First-principles data

| compound | case | theory | remark | net Rh growth per cycle (400 °C) [atoms/nm²] |
|---|---|---|---|---|
| Rh(acac)3-based thermal ALD of rhodium on rhodium (111) with Al(CH₃)₃ as the reactant gas | doses: 10 Pa for 2 s then 100 Pa for 10 s, with 5 s purges, acac: acetylacetonate | a mean-field microkinetic model on optB88-vdW//rev-vdW-DF2 (worse than guessing on published processes) | this model missed its lab check; the model has no sink for the precursor's carbon, so any that stays limits growth; saturation is unsure, as dense layers rebuild the surface; the cycles deposit an excess of the co-reactant's metal, with solid C favoured; the co-reactant alone keeps depositing its own metal | 0.00 |